First-principles data

According to DFT (r2SCAN), the (0001) facet of Zn6Al10B (space group R-3m, rhombohedral) has a H adsorption energy (r2SCAN) of 0.25 eV, a N adsorption energy (r2SCAN) of 0.05 eV and a r2SCAN-calculated ΔΔE_ads(H − N) of 0.20 eV.

According to DFT (r2SCAN), SrReO4 (space group P21/c, monoclinic) has a ρ_calc of 6.49 g/cm³, an E_compound − E_competing phases of 25 meV per atom and a cohesive energy per atom of 5.80 eV atom⁻¹.

According to DFT-PBEsol, the (102) facet of MgPt2Sn3 (space group I-42d, tetragonal) has a γ_surf of 0.95 J/m2.

At the the study of a defect (r2SCAN+rVV10, along one configuration coordinate) level, Si on P's site in InAl2AsP2 (space group Cmc21) shows a room-temperature linewidth of the acceptor emission band of 0.24 eV and a HR factor of the defect of 4.0.

At the r2SCANh level, Pt35SnS36 (space group Pmm2, orthorhombic) shows a theoretical bandgap energy of 0.66 eV.

According to band alignment in G0W0 (on r2SCAN's bands), the (11-20) surface of Ca3WO6 (space group R-3) (remark: from the mean of two faces 0.8 eV apart; about 0.6 eV less on a face of like energy) has a G0W0 ionization potential of the most stable surface of 6.72 eV and a one-shot GW electron affinity at the most stable facet of 1.13 eV.

At the DFT (r2SCAN) level, CrSn3Ge12Te16 (space group R3m, rhombohedral) shows a ρ_calc of 5.99 g/cm³, a cohesive energy per atom of 3.07 eV atom⁻¹ and a DOS(EF) of 0.096 per eV per atom.

At the DFT (r2SCAN) level, the (112) facet of FeIrAl2 (space group I4/mmm, tetragonal) shows a γ_surf of 1.94 J/m2.

At the DFT (r2SCAN) level, SrIr4Zn8 (space group I4/mmm, tetragonal) shows a shear modulus of 58 GPa and an elastic modulus (E) of 150 GPa.

According to RPBE, the (001) facet of V2RuB2 (space group Pmmn, orthorhombic) has a RPBE adsorption energy of N of -0.64 eV.

According to r2SCAN+rVV10, HgCd3TeS3 (space group Cm, monoclinic) has a net magnetic moment μ of 0.00 μB/atom.

At the DFT (r2SCAN) level, the (100) facet of Nb4Rh17Te4 (space group C222, orthorhombic) (remark: on the Rh side of (100), next to Rh) shows a H2O dissociation barrier relative to the adsorbed molecule at the r2SCAN level of 1.03 eV, a DFT-r2SCAN reaction barrier for H2O dissociation starting from the free molecule and clean surface of 0.73 eV, a r2SCAN dissociative adsorption energy of H2O (adjacent fragments) of 0.41 eV and an ETS for H2O dissociation in r2SCAN of 0.73 eV.

According to r2SCAN+rVV10, RbAlF4 (space group P4/mbm) has a shear modulus of 39 GPa and an elastic modulus (E) of 96 GPa.

According to DFT (r2SCAN), InV2O5 (space group Cmcm, orthorhombic) has a compression modulus of 176 GPa.

At the DFT (r2SCAN) level, YBiO2Cl2 (space group P4mm, tetragonal) shows a formation energy from the elements of -2.42 eV atom⁻¹.

According to DFT (r2SCAN), ThZnAsN (space group Pmmn, orthorhombic) has a ρ_calc of 7.46 g/cm³, an E_compound − E_competing phases of 79 meV per atom and a cohesive energy per atom of 5.01 eV atom⁻¹.

According to r2SCAN+rVV10, the (0001) facet of Li3SbAs2O9 (space group P-3, trigonal) has a semilocal ionisation potential IP = E_vac − EV of 6.89 eV and an electron affinity at the semilocal level of 2.90 eV.

According to DFT (r2SCAN), BaCaEr6Co14Si14 (space group Pmma, orthorhombic) (remark: 4f levels left out) has a theoretical bandgap energy of 0.00 eV.

According to hybrid DFT (HSE06), Ca2ZnHfO5 (space group Pnma) has a theoretical minimum direct energy gap of 5.10 eV.

According to DFT (r2SCAN), the (001) facet of Zr2Co2Ga3Al7 (space group Cmm2, orthorhombic) has a H adsorption energy (r2SCAN) of -0.09 eV, a N adsorption energy (r2SCAN) of -1.80 eV and a r2SCAN-calculated ΔΔE_ads(H − N) of 1.71 eV.

At the DFT (r2SCAN) level, Hf7Rh2B10 (space group Cmmm, orthorhombic) shows a mean atomic volume of 11.4 Å³ per atom.

According to DFT (r2SCAN), VAg6Al2 (space group I4/mmm, tetragonal) has a net magnetic moment μ of 0.00 μB/atom.

According to DFT-PBEsol, MgNiIr (space group Cmcm, orthorhombic) has a shear modulus of 72 GPa and an elastic modulus (E) of 190 GPa.

At the a calculation of effective masses (r2SCAN on HSE06's structure, without spin-orbit coupling) level, LiGa3O2N2 (space group Pmc21) (remark: or more) shows a largest principal effective mass of holes of 50 mₑ.

At the DFT (r2SCAN) level, a neutral O vacancy (V_O) in Ba2Zr2O5 (space group P4/mmm, tetragonal) (O-rich) shows an E_f of 6.28 eV.

At the DFT (r2SCAN) level, Zr4Sb2O (space group I4/mmm, tetragonal) shows a formation energy from the elements of -1.20 eV atom⁻¹.

At the DFT (r2SCAN) level, PaNi5 (space group P6/mmm, hexagonal) shows a formation energy from the elements of -0.35 eV atom⁻¹.

At the hybrid DFT (HSE06) level, K5Au3Hf4O12 (space group P-62m, hexagonal) shows a theoretical minimum direct energy gap of 2.80 eV and a theoretical Eg^SOC of 2.63 eV.

According to DFT (r2SCAN), TlSr2OsMo2O12 (space group C2/c, monoclinic) has a compression modulus of 46 GPa.

At the the study of a defect (r2SCAN, against HSE06's band edges, with one trapped carrier's self-interaction removed) level, P replacing S (P_S) in Li2AgGaSiS5 (space group P21, monoclinic) shows a defect formation energy at mid-gap under the most favorable growth conditions of 1.17 eV.

According to DFT (r2SCAN), K2NaSbO4 (space group P2/c, monoclinic) has a formation energy from the elements of -1.75 eV atom⁻¹.

According to DFT (r2SCAN), ReSi3P3 (space group Pm, monoclinic) has a mean atomic volume of 19.0 Å³ per atom.